First-principles data

## Nb3Au2 (space group I4/mmm)
r²SCAN-L results
electronic density of states near the Fermi level (within about 0.4 eV): 0.665 states/eV per atom

## HfTiNi2Ge4 (space group P4mm)
HSE06 results
electronic density of states near the Fermi level (within about 0.4 eV): 0.478 states/eV per atom

## Sn2GeSi2 (space group C2/m), In substituting for Ge, 1 in 6
r²SCAN+rVV10 results
substitution energy: 0.7 eV

## Y2ZrP3 (space group I4/mmm)
HSE06 results
calculated E_g: 0.0 eV

## Nb2WSi2 (100) (space group P4/mbm), 9.8 Å film
r2SCAN results
avg. NN distance r_NN: 2.517 Å
film thickness measured between the outermost atomic centers: 8.530 Å
separation of the closest pair of atoms: 2.406 Å

## Ga5Al3P5As3 (space group P1), neutral fluorine in an interstitial position, 32-atom cell, from the pure elements
WC results
remark: doubtful: it includes the strain energy of another functional's geometry
E_form: -2.4 eV

## Co2PtCu4Al3 (space group P3m1), nickel dopant on a copper site (site 4 of 4), 1 in 12
r2SCAN results
electronic density of states near the Fermi level (within about 0.4 eV): 0.489 states/eV per atom
spin polarization around the Fermi energy: -27.11 %
total spin moment m_s of the cell: 10.44 μ_B
max. atomic spin moment m_s: 1.836 μ_B

## Pt2Cu13 (space group P-1)
PBEsol results
calculated E_g: 0.0 eV